First-principles data

wurtzite AlN co-doped with Sr (25% of cation sites) and Ge (25% of cation sites), fully relaxed, single Al24Sr12Ge12N48 SQS by LDA (remark: the same calculation in r2SCAN+rVV10 missed its lab check) -> thickness coupling coefficient kt² 2.9 %
wurtzite ZnO co-doped with Na (25% of cation sites) and Al (25% of cation sites), fully relaxed, single Zn24Na12Al12O48 SQS by GGA-PBEsol (remark: not checked against measurements) -> thickness coupling coefficient kt² 11.1 %
wurtzite GaN co-doped with Ca (12.5% of cation sites) and Ge (12.5% of cation sites), fully relaxed, single Ga36Ca6Ge6N48 SQS by LDA (remark: not checked against measurements) -> thickness coupling coefficient kt² 2.6 %
wurtzite GaN co-doped with Zn (8.33% of cation sites) and Hf (8.33% of cation sites), (0001) epitaxial film, +2% biaxial strain, alloy modeled by one Ga40Zn4Hf4N48 SQS by LDA (remark: not checked against measurements) -> thickness coupling coefficient kt² 6.4 %
wurtzite GaN co-doped with Sr (8.33% of cation sites) and Hf (8.33% of cation sites), fully relaxed, single Ga40Sr4Hf4N48 SQS by r²SCAN (remark: not checked against measurements) -> thickness coupling coefficient kt² 2.2 %
w-Zn0.67Mg0.33O with 8.33% S on the anion sublattice, fully relaxed, single Zn32Mg16O44S4 SQS by HSE (remark: not checked against measurements) -> thickness coupling coefficient kt² 9.7 %
wurtzite GaN with Zn on 12.5% of the cation sites and Ge on 12.5% of the cation sites, stress-free, one quasi-random Ga36Zn6Ge6N48 cell by LDA (remark: not checked against measurements) -> thickness coupling coefficient kt² 1.5 %